## orthorhombic CdZnSiAs2S in Cmc2_1
HSEsol results
average volume per atom: 22.1 Å³ per atom

## orthorhombic MgHf3N in Cmcm
Eliashberg theory (on r²SCAN's linear response, with PBEsol's spin-orbit correction) results
λ⟨ω²⟩ (r2SCAN, with any SOC correction): 237 meV²
ωln: 15.0 meV